Zr3WN6 [Ia-3, no. 206] by G0W0 from r2SCAN (with r2SCAN's spin-orbit coupling added) → calculated direct bandgap E_g,dir (G0W0 with SOC) 1.67 eV, calculated energy difference between the lowest direct and fundamental quasiparticle gaps (G₀W₀ including spin–orbit coupling) 0.00 eV
Na3BN2 [P21/c] by G0W0 from r2SCAN → calculated direct bandgap E_g,dir (G0W0 with SOC) 4.20 eV, calculated energy difference between the lowest direct and fundamental quasiparticle gaps (G₀W₀ including spin–orbit coupling) 0.17 eV
cadmium phosphorus triselenide (Cd2P2Se6) [R-3, no. 148] by G0W0 from r2SCAN (with r2SCAN's spin-orbit coupling added) → calculated direct bandgap E_g,dir (G0W0 with SOC) 2.58 eV, calculated energy difference between the lowest direct and fundamental quasiparticle gaps (G₀W₀ including spin–orbit coupling) 0.20 eV
Ag2ZnSiO4 [Pc] by G0W0 from r2SCAN (with r2SCAN's spin-orbit coupling added) → calculated direct bandgap E_g,dir (G0W0 with SOC) 2.70 eV, calculated energy difference between the lowest direct and fundamental quasiparticle gaps (G₀W₀ including spin–orbit coupling) 0.13 eV